First-principles data

a-GaZnO (Ga:Zn = 5:1), Ga atom (bonded to 4 O; 2.73 Å from the defect) at interstitial H (charge -1; as a hydroxyl; nearest metals Ga at 2.4 Å, Zn at 2.5 Å, Zn at 2.5 Å, Ga at 2.6 Å and Ga at 2.7 Å) by r²SCAN (remark: such values missed their lab check; a learned potential made the glass; metals trap two of the electrons; includes a lasting rearrangement of the glass) => ⁷¹Ga C_Q 14.4 MHz, electric-field-gradient (EFG) asymmetry η 0.16
a-GaZnO (Ga:Zn = 1:1), Ga atom (bonded to 4 O at 1.81 to 1.88 Å) (the higher in coupling of 2 such), pristine, quenched model 7 by r2SCAN with semicore states (remark: such values missed their lab check; a learned potential made the glass) => ⁷¹Ga C_Q 18.2 MHz
amorphous In-Ga-Zn oxide (In:Ga:Zn = 2:3:1), Ga atom (bonded to 5 O; 3.25 Å from the defect) at an O vacancy with one H 2.1 Å away (charge -1; as H on metal; the missing O was bonded to 1 In and 2 Ga; the metals nearest to the vacant site are Ga at 1.6 Å, Ga at 1.6 Å, In at 2.3 Å, Ga at 3.5 Å and Ga at 3.8 Å) by r²SCAN (remark: such values missed their lab check; a learned potential made the glass; metals trap two of the electrons, and in HSE06 such forms are almost never as stable as charge +1) => ⁷¹Ga C_Q 15.1 MHz, electric-field-gradient (EFG) asymmetry η 0.25
amorphous Ga2O3, Ga atom (bonded to 5 O at 1.82 to 2.15 Å), defect-free, quenched sample 6 by r2SCAN with semicore states (remark: such values missed their lab check; a learned potential made the glass) => ⁷¹Ga C_Q -23.0 MHz
amorphous Ga-Zn oxide (Ga:Zn = 2:1), Ga atom (bonded to 4 O; 2.06 Å from the defect) at an O vacancy (charge +2; the missing O was bonded to 3 Ga; nearest metals Ga at 1.9 Å, Ga at 1.9 Å, Ga at 2.1 Å, Ga at 3.2 Å and Zn at 3.5 Å) by r²SCAN (remark: such values missed their lab check; a learned potential made the glass; includes a lasting rearrangement of the glass; the sign means little, as η is near 1) => ⁷¹Ga C_Q -18.6 MHz, electric-field-gradient (EFG) asymmetry η 0.98
amorphous mixed oxide of indium, gallium and zinc in the atomic proportions 1:4:1, Ga atom (bonded to 5 O; 3.78 Å from the defect) at an O vacancy holding one H (charge -1; as H on metal; the missing O was bonded to 1 In, 1 Ga and 2 Zn; nearest metals Zn at 1.9 Å, Zn at 2.0 Å, Ga at 2.2 Å, In at 2.2 Å and Ga at 3.4 Å) by r²SCAN (remark: such values missed their lab check; a learned potential made the glass; metals trap two of the electrons, and in HSE06 such forms are almost never as stable as charge +1; includes a lasting rearrangement of the glass) => ⁷¹Ga C_Q 11.9 MHz, electric-field-gradient (EFG) asymmetry η 0.37
a-InGaO (In:Ga = 1:5), Ga atom (bonded to 5 O at 1.87 to 1.99 Å), pristine, quenched model 6 by LAK on r2SCAN geometries (remark: such values missed their lab check; a learned potential made the glass) => ⁷¹Ga C_Q -11.4 MHz
amorphous In-Ga oxide (In:Ga = 1:2), Ga atom (bonded to 5 O; 2.74 Å from the defect) at interstitial H (charge -1; as a hydroxyl; nearest metals Ga at 2.4 Å, Ga at 2.5 Å, Ga at 2.7 Å, Ga at 2.8 Å and In at 3.2 Å) by HSE06 on r2SCAN geometries (remark: such values missed their lab check; a learned potential made the glass; it may ionize in a larger cell; metals trap two of the electrons, and in HSE06 such forms are almost never as stable as charge +1) => ⁷¹Ga C_Q 21.5 MHz